crystal, space group, case, method, atomic magnetic moment of lanthanum [Bohr magnetons], relaxation volume ΔV_rel [Å³], shortest lanthanum-aluminum distance [angstrom]
Al, Fm-3m, La on Al's site, DFT-r2SCAN, 0, 27.5, 3.00